{"formula": "gaseous SiClF3", "case": "10 Pa diluted in 100 Pa N2", "xc": "unimolecular rate theory on ωB97M(2)//PBE0-D3(BJ)", "remark": "the same calculation in ωB97M-V missed its lab check on main-group rates", "common logarithm of the upper bound to the total one-step unimolecular thermal decomposition rate in s⁻¹ at 100 °C": -51.5, "common logarithm of the upper bound to the total one-step unimolecular thermal decomposition rate in s⁻¹ at 200 °C": -37.3, "common logarithm of the upper bound to the total one-step unimolecular thermal decomposition rate in s⁻¹ at 300 °C": -28.1, "common logarithm of the upper bound to the total one-step unimolecular thermal decomposition rate in s⁻¹ at 400 °C": -21.8}
{"formula": "BCl3* on Rh(211)", "xc": "RPBE//rev-vdW-DF2", "remark": "the same calculation in rev-vdW-DF2 missed its lab check on binding energies", "harmonic Gibbs free energy of adsorption at 10 Pa and 200 °C [eV]": 0.58, "harmonic Gibbs free energy of adsorption at 10 Pa and 300 °C [eV]": 0.83, "harmonic Gibbs free energy of adsorption at 10 Pa and 400 °C [eV]": 1.07}
{"formula": "SrTiO3 in its perovskite form", "case": "(110) film at +1% biaxial strain, space group Cc, pseudocubic axes a ≤ b, single domain at 0 K and fixed strain", "xc": "GGA-PBEsol", "remark": "the same calculation in r2SCAN+rVV10 missed its lab check; a very soft mode makes the permittivity uncertain normal to the film; the cell is polar, so this may be a frozen ferroelectric's response; omits the quantum motion that keeps real SrTiO3 non-polar", "minimum principal static relative permittivity": 76.1, "median eigenvalue of the static permittivity tensor εs": 255, "static dielectric constant κ along the highest-permittivity principal axis": 379}
{"formula": "F-43m InP host with oxygen incorporated at 3.7% of the phosphorus lattice positions (7.3×10²⁰ cm⁻³)", "case": "ordered doping with neutral centers, lattice parameters constrained to undoped r2SCAN+rVV10 values, excluding spin-orbit coupling", "xc": "r²SCAN", "remark": "not checked against measurements; its carriers are neither clearly free nor bound", "energy shift of the top of the valence band on doping, with the cores of the host atoms lined up [eV]": -0.057, "spectral weight retained by the valence band edge [%]": 93, "O contribution to the valence band maximum [%]": 0.8}
{"formula": "beryllium-doped cubic rocksalt Al0.75Sc0.25N (18.8% of cation sites) with a compensating nitrogen deficiency of 6.25% of the N sites", "case": "relaxed lattice parameters and positions (zero stress), one Al27Sc12Be9N45 SQS, no configurational averaging", "xc": "r2SCAN+rVV10", "remark": "this method missed its lab check", "energy relative to the wurtzite phase [meV per formula unit]": 115.9}
{"formula": "rutile SnO2", "case": "substitutional Mo impurity at the Sn site (Mo_Sn), +2 charge state, excluding phonon scattering by free carriers, isotropic average", "xc": "r2SCAN + T-matrix and Boltzmann transport", "remark": "this method missed its lab check on dopants that give free carriers; the defect's scattering is probably a little low; the change in the bonds probably reaches beyond the atoms calculated", "κph (T = 300 K, n_def = 1 × 10¹⁷ cm⁻³) [W/mK]": 47.1, "lattice thermal conductivity at room temperature for a defect concentration of 1 × 10¹⁸ cm⁻³ [W/mK]": 46.9, "300 K lattice thermal conductivity at a defect density of 1E19 cm-3 [W/mK]": 44.9, "κph (T = 300 K, N_def = 1 × 10²⁰ cm⁻³) [W/mK]": 34.0, "κph (T = 300 K, n_def = 1 × 10²¹ cm⁻³) [W/mK]": 15.9}
{"formula": "the gas-phase dissociative ionization e⁻ + GeMe(OMe) → Ge(OMe)⁺ + CH3 + 2 e⁻", "xc": "B2GP-PLYP-D3(BJ)//ωB97X-D3(BJ)", "remark": "not checked against measurements", "thermodynamic energy threshold E_thr at 0 K [eV]": 9.15}
{"formula": "amorphous-phase InGaZnO4", "case": "Zn atom (neighbours O at 1.90, 1.99 and 1.99 Å; nearest metal Zn at 2.65 Å; 1.78 Å from the defect) at an O vacancy (charge +1; the missing O was bonded to 1 Ga and 3 Zn; nearest metals Zn at 1.8 Å, Zn at 1.9 Å, Zn at 2.6 Å, Ga at 3.0 Å and In at 3.4 Å)", "xc": "LAK on r2SCAN geometries", "remark": "not checked against measurements; a learned potential made the glass; the isotropic part lacks core polarization; this form is never the stable one in HSE06", "zinc-67 isotropic hyperfine constant [MHz]": 221, "smallest-magnitude ⁶⁷Zn A-tensor principal component [MHz]": 209, "principal value of A(⁶⁷Zn) with the second-largest magnitude [MHz]": 213, "principal value of A(⁶⁷Zn) with the largest magnitude [MHz]": 240}